Compound; Symmetry; Method; Result
HfOS; C2/m; r2SCAN+rVV10; formation enthalpy -2.7 eV atom⁻¹
tetragonal Nb-Ni compound Nb₂Ni; P4₂/mnm; r²SCAN; "shear modulus 89 GPa; elastic modulus 231 GPa"